Calculated properties

O vacancy near the interface of the (001) face of monoclinic HfO<sub>2</sub> on amorphous SiO<sub>2</sub>, 6.0 Å into the amorphous SiO2 from interface 1, total charge 0, reaction: Si-Si + H2 → Si-H + H-Si by r2SCAN+rVV10 (remark: one path at one site in one model; an end point may not be fully relaxed; the path dips below its start; the reactants have a lower arrangement; not checked against measurements) → relative energy of the initial state (zero: separated neutral site and H<sub>2</sub> gas molecule) 0.02 eV
zinc-blende SiGe (F-43m), S on Si's site, an ordered alloy, charge 0, atom: Ge with 3 Si at 2.39 Å and 1 S at 2.48 Å, 2.5 Å from the defect by HSE06 ΔSCF on r2SCAN geometries (remark: such values missed their lab check; one k-point can split like atoms by about 0.3 eV) → Ge 2p core-level shift relative to the perfect crystal 0.10 eV
free-standing (011) slab of polar orthorhombic (Pca21) Hf<sub>0.5</sub>Zr<sub>0.5</sub>O<sub>2</sub> with 8 cation layers, polar axis along c, alternating Hf/Zr layers, 1 OH⁻ added to the positive face and 1 H⁺ to the negative face per 1×2 cell (75 Å²) by r2SCAN+rVV10 (remark: not checked against measurements) → polymorph energy of the bulk from which the slab was cut, measured from the monoclinic (P21/c) bulk 38.7 meV per cation
bimolecular gas-phase abstraction step H + MoO<sub>2</sub>Cl<sub>2</sub> → MoO<sub>2</sub>Cl + HCl by transition-state theory with Eckart tunneling on PBE0-D3(BJ)//ωB97X-D3(BJ) (remark: not checked against measurements; a lower saddle may exist) → log₁₀ of the rate coefficient in cm³ molecule⁻¹ s⁻¹ at 100 °C in the high-pressure limit -12.1, log₁₀ of the rate coefficient in cm³ molecule⁻¹ s⁻¹ at 200 °C in the high-pressure limit -11.8, log₁₀ of the rate coefficient in cm³ molecule⁻¹ s⁻¹ at 300 °C in the high-pressure limit -11.6, log₁₀ of the rate coefficient in cm³ molecule⁻¹ s⁻¹ at 400 °C in the high-pressure limit -11.4
polar o-HfO<sub>2</sub> with 6.25% of the cations replaced by Ti, (111) layer biaxially strained by -2%, one Hf<sub>30</sub>Ti<sub>2</sub>O<sub>64</sub> quasirandom cell, no configurational averaging by PBEsol (remark: not checked against measurements) → tr(ε^S)/3 (static, relative) 22.6, static dielectric constant perpendicular to the film plane at constant strain 24.5, mean high-frequency relative permittivity 5.31, static dielectric constant for E ∥ a (long axis), clamped cell 20.4, static relative permittivity ε<sub>r</sub> along the b axis at constant strain 24.9, static relative permittivity ε<sub>r</sub> along the polar c-axis at constant strain 22.7
amorphous InGaZnO4 of low density (5.53 g/cm³), O atom (bonded to 2 Ga and 1 Zn at 1.89 to 1.97 Å), defect-free, quenched sample 7 by r2SCAN (remark: such values missed their lab check; a learned potential made the glass) → C_Q (e²qQ/h) of ¹⁷O 5.07 MHz, η (EFG) 0.60
removal of one neutral hydrogen atom from IrHCl₂⁺ in vacuum to leave IrCl₂⁺ by ωB97M-V//ωB97X-D3(BJ) (remark: not checked against measurements) → E<sub>diss</sub> at 0 K 2.93 eV
HCl + Si(OH)(OSiH<sub>3</sub>)<sub>3</sub> → SiH<sub>3</sub>(OH) + SiCl(OH)(OSiH<sub>3</sub>)<sub>2</sub> (in water), pure water as a continuum only, non-dissociated solutes at 1 mol/L by r2SCAN-D4/SMD//B3LYP-D4 (remark: checked against only a few measurements) → reaction free energy at 25 °C 16.4 kJ/mol
third activated complex formed as the OH⁻ ion breaks the Si–N bond of Si(OH)<sub>2</sub>F-NHSiH<sub>3</sub> (a cluster mimicking silicon nitride) in aqueous solution, 3 further explicit waters, etchant at 1 mol/L, associative path; at this point: H transfer by B3LYP-D4/C-PCM → length of the Si–N bond to the leaving group 2.054 Å, modulus of the imaginary frequency ω<sub>i</sub> 718 1/cm
wurtzite GaN (P6<sub>3</sub>mc), N monovacancy complexed with a Cd atom occupying a Ga lattice site, total magnetization (μB): 0 for q = +2, 1 for q = +1 by r2SCAN + one-dimensional multiphonon theory with HSE06 coupling (remark: one charge is never the lowest (negative U); other routes probably dominate; such values missed their lab check badly, and real capture can be far faster) → electron trapping cross-section at 300 K, direct multiphonon mechanism, trap charge +2 before capture 4.2e-19 cm², direct MPE hole capture cross section at 300 K (initial charge +1) 1.1e-21 cm²
SiI<sub>2</sub> adsorbed on the Si-terminated TiSi(210) surface (b < c < a) by RPBE//rev-vdW-DF2 (remark: the same calculation in rev-vdW-DF2 missed its lab check on binding energies; a bond is so stretched that an adsorbate may be little more than its pieces) → Gibbs adsorption energy within the harmonic approximation at 200 °C and 10 Pa -0.39 eV, Gibbs adsorption energy within the harmonic approximation at 300 °C and 10 Pa -0.12 eV, Gibbs adsorption energy within the harmonic approximation at 400 °C and 10 Pa 0.14 eV
amorphous Ta2O5, one N2 molecule by r2SCAN+rVV10 (remark: not checked against measurements; a learned potential made the glass) → binding energy at the deepest site in the host (free gas as zero, negative if bound, median across 5 cells) 0.10 eV, solution energy E<sub>sol</sub> including ZPE at the lowest-energy site (vs. the free gas, negative = bound, median of 5 cells) 0.17 eV